Compound, Space group, Functional, Result
SnZrBa2O6, No. 225, DFT (r2SCAN), highest zero-field quadrupole resonance frequency of the O nuclei 0.897 MHz
quadruple perovskite Mn4Cu3TmO12, -, r²SCAN+U, highest zero-field quadrupole resonance frequency of the O nuclei 1.30 MHz
MnMgCu2S4, No. 121, DFT (r2SCAN), highest zero-field quadrupole resonance frequency of the S nuclei 3.42 MHz
Fr2NaAcBr6, Fm-3m, r²SCAN+rVV10, highest zero-field quadrupole resonance frequency of the Br nuclei 12.1 MHz
Al2CuIr2CrV2, No. 115, DFT (r2SCAN), highest zero-field quadrupole resonance frequency of the Al nuclei 0.931 MHz
AgRh2S4, Fd-3m, DFT (r2SCAN), highest zero-field quadrupole resonance frequency of the S nuclei 0.372 MHz
ZrRhBa2O6, No. 225, DFT (r2SCAN), highest zero-field quadrupole resonance frequency of the O nuclei 1.41 MHz
Sr2YSbO6, Fm-3m, DFT (r2SCAN), highest zero-field quadrupole resonance frequency of the O nuclei 0.968 MHz
CuRh2Ti, No. 59, DFT (r2SCAN), highest zero-field quadrupole resonance frequency of the Cu nuclei 0.255 MHz
TiUK2O6, No. 225, DFT (r2SCAN), highest zero-field quadrupole resonance frequency of the O nuclei 0.527 MHz
TlGeVI6, No. 149, r²SCAN+U+rVV10, highest zero-field quadrupole resonance frequency of the I nuclei 169 MHz
Cu6MgY12, No. 204, DFT (r2SCAN), highest zero-field quadrupole resonance frequency of the Cu nuclei 21.1 MHz
BiRh4Sb12, No. 204, DFT (r2SCAN), highest zero-field quadrupole resonance frequency of the Sb nuclei 63.3 MHz
Ba2SnSbO6, Fm-3m, DFT (r2SCAN), highest zero-field quadrupole resonance frequency of the O nuclei 2.15 MHz
Sr2NiCmO6, No. 225, r²SCAN+U, highest zero-field quadrupole resonance frequency of the O nuclei 1.79 MHz
Ra2CmOsO6, No. 225, DFT (r2SCAN), highest zero-field quadrupole resonance frequency of the O nuclei 1.00 MHz
TaLuRa2O6, No. 225, DFT (r2SCAN), highest zero-field quadrupole resonance frequency of the O nuclei 0.100 MHz
CuRh3Y2, No. 166, DFT (r2SCAN), highest zero-field quadrupole resonance frequency of the Cu nuclei 10.5 MHz
elpasolite Cs2NaYBr6, Fm-3m, r²SCAN+rVV10, highest zero-field quadrupole resonance frequency of the Br nuclei 30.0 MHz
Fr2NaCmI6, No. 225, r²SCAN+rVV10, highest zero-field quadrupole resonance frequency of the I nuclei 58.5 MHz
Ba2LiNaH6, No. 225, DFT (r2SCAN), highest zero-field quadrupole resonance frequency of the H nuclei 0.009 MHz
lithium yttrium borohydride (LiY(BH4)4), No. 111, r²SCAN+rVV10, highest zero-field quadrupole resonance frequency of the B nuclei 0.398 MHz
Cu3Ni4NbO12, Im-3, r²SCAN+U, highest zero-field quadrupole resonance frequency of the O nuclei 0.995 MHz
double perovskite Ba2NaIO6, -, DFT (r2SCAN), highest zero-field quadrupole resonance frequency of the O nuclei 2.44 MHz